DFT results

Q: What does SevenNet-l3i5 (machine-learned potential) give for Al2 O6 Pb1 Zr1 (P-3m1)?
A: The Hill-averaged shear modulus G_H is 49.10 GPa, the isotropic Young's modulus in the Voigt–Reuss–Hill (VRH) scheme is 132.2 GPa, the elastic tensor component C11 is 168.5 GPa, the elastic tensor component C12 is 108.1 GPa, the elastic tensor component C13 is 125.4 GPa and the elastic tensor component C33 is 284.5 GPa.

Task: estimate the RPBE result for a two-dimensional structure of hafnium diselenide.
Answer: CBM effective mass 0.32 m0

Task: estimate the DFT (PBE) result for Bi1 K1 Te2 (R-3m) ((0001)-plane biaxial strain: +0.8%).
Answer: lattice constant a 4.634 angstrom, unit-cell parameter c 24.78 angstrom, mass density 5.442 g/cm3, average distance from each atom to its closest neighbor 3.291 angstrom, minimum distance from Bi to its nearest neighbors 3.194 angstrom and longest center-to-vertex distance in the Bi coordination polyhedron 3.194 angstrom

Task: estimate the DFT (PBE) result for RuCoSi4 (R-3m) (at 5 GPa).
Answer: DOS near E_F (about ±0.2 eV) 0.312 states/eV per atom

Task: estimate the DFT (PBE) result for Hg2BiCl (R3m) (remark: doubtful).
Answer: average electron speed at the Fermi level 3.177 10⁵ m/s

Task: estimate the DFT (LDA) result for Ag3 Al1 (Pm-3m).
Answer: DOS near E_F (about ±0.2 eV) 0.304 states/eV per atom and average electron speed at the Fermi level 11.78 10⁵ m/s

Q: What does PBE+D3(BJ) give for Cd1 S1 Se4 (Pmn21) (uniaxial [100] strain of +0.8%)?
A: The calculated minimum direct energy gap is 0.604 eV.

Task: estimate the GFN1-xTB (tight binding) result for FeSi-type cobalt monosilicide ((001)-plane biaxial strain: -1.5%).
Answer: strain energy E_s 5.817 meV per atom and mean in-plane stress (negative in compression) -5.592 GPa

Q: What does DFT (PBEsol) give for ruthenium diselenide (Pnnm) (remark: doubtful)?
A: The mass density is 7.977 g/cm3.
In experiments on RuSe2 (pyrite, Pa-3), the density is 8.25 g/cm³.

Task: estimate the DFT (PBEsol) result for GaAlAs2 (Cm) (+2% biaxial strain in the (001) plane).
Answer: average volume per atom 23.5 Å3/atom

Q: What does revPBE give for Mo1 S7 Se1 Ta3 (P3m1) (remark: doubtful)?
A: The DOS near E_F (about ±0.4 eV) is 0.471 states/eV per atom.

Task: estimate the PW91+SOC result for cubic Laves phase SrPd2 (in the SrRh2 lattice).
Answer: DOS near E_F (about ±0.2 eV) 0.445 states/eV per atom